First-principles data

According to MACE-MPA-0 (machine-learned potential), Ba4Pt4In2SnPbGe8 in I4mm has a mean atomic volume of 24 Å^3/atom. At the LAK level, HfTa in Pm-3m shows a mean atomic volume of 21 Å^3/atom. According to r2SCAN meta-GGA, RbBa2BiO5 in Immm has a mean atomic volume of 19 Å^3/atom. At the r2SCAN+D3(BJ) level, La2Bi2O4IBr3 in I4mm shows a mean atomic volume of 23 Å^3/atom. According to GGA-PBEsol, ordered La2Te2.75S0.25 in C2 has a mean atomic volume of 39 Å^3/atom. According to r2SCAN meta-GGA, Cd2Hg4S3Se3 in Cm has a mean atomic volume of 28 Å^3/atom. At the r2SCAN+D3(BJ) level, Ag3Cl5F in Imm2 shows a mean atomic volume of 23 Å^3/atom. At the PET-OMat-S+D3(BJ) (machine-learned potential) level, Sb2SSe2 in Cm shows a mean atomic volume of 26 Å^3/atom. At the GGA-PBEsol level, Mg4CuSe5 in Immm shows a mean atomic volume of 19 Å^3/atom. At the r2SCAN meta-GGA level, LaAgGa2 in Cmcm shows a mean atomic volume of 21 Å^3/atom. At the GGA-PBEsol level, Pd3Ag4 in Immm shows a mean atomic volume of 16 Å^3/atom. At the HSE06 hybrid DFT level, Sr4AgAu3Bi4 in P-43m shows a mean atomic volume of 30 Å^3/atom. At the TM level, Pt8AgAu in P2/m shows a mean atomic volume of 15 Å^3/atom. According to SevenNet-0 (machine-learned potential), TiMnCoGe in F-43m has a mean atomic volume of 13 Å^3/atom. At the r2SCAN meta-GGA level, Zr3Fe2Ir in P4/mmm shows a mean atomic volume of 17 Å^3/atom. According to r2SCAN meta-GGA, Hf2Mn3Ge in P6_3/mmc (remark: doubtful) has a mean atomic volume of 16 Å^3/atom.